Computed values

HSE06 hybrid DFT predicts that Ba3Mn4Zn4As4Te5 (P42/mmc) has a calculated bandgap of 1.2 eV.

r2SCAN meta-GGA predicts that Pd6GaSb2 (P-62m) has a heat of formation of -0.5 eV per atom.

r2SCAN+rVV10 predicts that WTiS4 (P312) has a volume of 19 Å³/atom.

r2SCAN meta-GGA predicts that PdFe2Mn (P4/mmm) has a net magnetization of 1.4 μ_B/atom.

r2SCAN meta-GGA predicts that the (101) surface plane of Nb4RuLaBa2O15 (P4/mbm) has a surface energy per unit area of 1.1 J/m^2.

r2SCAN meta-GGA gives MoPdBa2Te4 (P-1) a volume of 35 Å³/atom.

r2SCAN meta-GGA predicts that Zr2SbAsTe2 (Pmmn) has a shear modulus of 57 GPa and a tensile modulus of 139 GPa.

r2SCAN meta-GGA predicts that SnSr3OS4 (R3c) has a net magnetization of 0.0 μ_B/atom.

DD-RSH-CAM with spin-orbit coupling predicts that orthorhombic AlYO3 has a calculated bandgap of 8.8 eV.

r2SCAN meta-GGA predicts that HfZrTi2Mn8 (Cm) has a heat of formation of -0.1 eV per atom.

r2SCAN+U+rVV10 gives Co5TeO7 (P21) a magnetic energy difference ΔE = E_other − EFM (lowest-energy other order) of -80.4 meV per magnetic atom.

r2SCAN meta-GGA gives YFe10Ge2 (I4/mmm) a mass density of 7.45 g/cc, a formation energy ΔEcp relative to the most competing phases of 52 meV/atom, a cohesive energy (E_coh) of 4.64 eV per atom and a N(EF) of 0.66 per eV per atom.

r2SCAN+U gives La2Co2O5 (Pnma) a heat of formation of -2.6 eV per atom.

r2SCAN meta-GGA gives Al2ZnSrS5 (P212121) a mass density of 2.90 g/cc, a formation energy ΔEcp relative to the most competing phases of 112 meV/atom and a cohesive energy (E_coh) of 4.23 eV per atom.

r2SCAN meta-GGA gives Lu3O4 (P-1) a calculated Eg^dir of 0.34 eV.

PBEsol, at 300 K with vibrations gives Fe9BeAl17 (I4mm) a V(300 K) from PBEsol including phonons of 12.43 Å³/atom.

r2SCAN+D4 gives CuCrF8 (I4/m) a shear modulus of 13 GPa and a tensile modulus of 31 GPa.

r2SCAN meta-GGA gives In2B3 (P-3m1) a volume of 15 Å³/atom.

DFT (PBEsol) gives Cr3Ti2HfGe3 (Amm2) a heat of formation of -0.4 eV per atom.

r2SCAN meta-GGA predicts that Ag2NiZr (P-1) has a net magnetization of 0.0 μ_B/atom.

r2SCAN meta-GGA gives Al2Co2S5 (C2) a mass density of 3.06 g/cc, a formation energy ΔEcp relative to the most competing phases of 25 meV/atom and a cohesive energy (E_coh) of 4.40 eV per atom.

r2SCAN+rVV10 gives Ni3AgAs3 (Imma) a heat of formation of -0.2 eV per atom.

r2SCAN meta-GGA predicts that Zr2YSe (P4/nmm) has a heat of formation of -0.9 eV per atom.

r2SCAN+rVV10 gives CuTiS2 (C2/m) a volume of 16 Å³/atom.